Computed values

Calculations on Ta on Si's site in β-Si3N4 (P63/m) (charge 0, spin 1/2, about Cs symmetry, nucleus: Si with 4 N at 1.69 to 1.77 Å, 2.97 Å from the atom with the most spin) with HSE06 (remark: the isotropic part lacks core polarization) yield an isotropic HFCC of ²⁹Si of -44.4 MHz and an anisotropic ²⁹Si hyperfine constant b (A∥ = a + 2b) of -1.32 MHz.
With PBEsol on HSE06 geometries, we obtain for Tc on Si's site in diamond cubic Si (Fd-3m) (charge +1, spin 1, about Td symmetry, nucleus: Si with 4 Si at 2.35 to 2.37 Å, 3.89 Å from the atom with the most spin, mean of 12 alike) (remark: not fully relaxed; another electronic state than HSE06's; not a gapped ground state in this method; the isotropic part lacks core polarization) an isotropic HFCC of ²⁹Si of -2.61 MHz and an anisotropic ²⁹Si hyperfine constant b (A∥ = a + 2b) of -0.34 MHz.